{"formula": "TaY2LiO6", "sg": "R3", "xc": "r2SCAN meta-GGA", "d_NN(Ta–O) [angstrom]": 1.93, "d_NN(Li–O) [angstrom]": 2.04, "d_NN(Y–O) [angstrom]": 2.21}
{"formula": "Cu3La", "sg": "Pnma", "xc": "r2SCAN meta-GGA", "first-neighbor distance r(Cu–Cu) [angstrom]": 2.49, "d_NN(La–Cu) [angstrom]": 2.88}
{"formula": "CoLuGe", "sg": "Pnma", "xc": "r2SCAN meta-GGA", "d_NN(Co–Ge) [angstrom]": 2.42, "d_NN(Lu–Co) [angstrom]": 2.80}
{"formula": "Pt4Pd2Y2P", "sg": "I4/mmm", "xc": "r2SCAN meta-GGA", "d_NN(Pt–P) [angstrom]": 2.29, "d_NN(Pd–P) [angstrom]": 2.30, "d_NN(Y–Pt) [angstrom]": 3.04}
{"formula": "ThMnRbS3", "sg": "Cmcm", "xc": "r2SCAN+rVV10", "d_NN(Mn–S) [angstrom]": 2.38, "d_NN(Th–S) [angstrom]": 2.79, "d_NN(Rb–S) [angstrom]": 3.34}
{"formula": "Mn3Au5", "sg": "C2/m", "xc": "r2SCAN meta-GGA", "d_NN(Mn–Au) [angstrom]": 2.69, "first-neighbor distance r(Au–Au) [angstrom]": 2.81}
{"formula": "PbNa2At4", "sg": "Cmmm", "xc": "r2SCAN+rVV10", "d_NN(Na–At) [angstrom]": 3.27, "d_NN(Pb–At) [angstrom]": 3.32}
{"formula": "Zn3RuSc10", "sg": "P63/mmc", "xc": "r2SCAN meta-GGA", "d_NN(Sc–Ru) [angstrom]": 2.56, "d_NN(Sc–Zn) [angstrom]": 2.80}
{"formula": "Hf3Cu2Zn4", "sg": "C2/m", "xc": "r2SCAN meta-GGA", "d_NN(Cu–Zn) [angstrom]": 2.45, "d_NN(Hf–Cu) [angstrom]": 2.83, "d_NN(Hf–Zn) [angstrom]": 2.83}
{"formula": "Pu3SrTl2O12", "sg": "P-1", "xc": "r2SCAN+U", "d_NN(Pu–O) [angstrom]": 1.80, "d_NN(Tl–O) [angstrom]": 2.67, "d_NN(Sr–O) [angstrom]": 2.76}
{"formula": "Re2Tb", "sg": "P63/mmc", "xc": "r2SCAN meta-GGA", "first-neighbor distance r(Re–Re) [angstrom]": 2.64, "d_NN(Tb–Re) [angstrom]": 3.14}
{"formula": "AgPtTe4", "sg": "P2/m", "xc": "r2SCAN+rVV10", "d_NN(Pt–Te) [angstrom]": 2.69, "d_NN(Ag–Te) [angstrom]": 2.81}
{"formula": "FeTlFr2O4", "sg": "I-4", "xc": "r2SCAN+U", "d_NN(Fe–O) [angstrom]": 1.88, "d_NN(Tl–O) [angstrom]": 2.16, "d_NN(Fr–O) [angstrom]": 3.09}
{"formula": "Ga3ZnCa", "sg": "I4mm", "xc": "r2SCAN meta-GGA", "d_NN(Zn–Ga) [angstrom]": 2.44, "d_NN(Ca–Ga) [angstrom]": 3.18}
{"formula": "CsBC4N4", "sg": "I41/a", "xc": "r2SCAN meta-GGA", "d_NN(C–N) [angstrom]": 1.15, "d_NN(B–C) [angstrom]": 1.59, "d_NN(Cs–N) [angstrom]": 3.25}
{"formula": "Ru2MnTi3", "sg": "P4/mmm", "xc": "r2SCAN meta-GGA", "d_NN(Ti–Ru) [angstrom]": 2.65, "d_NN(Ti–Mn) [angstrom]": 2.67}